{"formula": "MgAuZn", "sg": "I4mm", "xc": "DFT (r2SCAN)", "Fermi-level density of states [per eV per atom]": 0.26}
{"formula": "BiCoFeO5", "sg": "Pbam", "xc": "r2SCAN+U", "cell volume per atom [Å³/atom]": 11.1}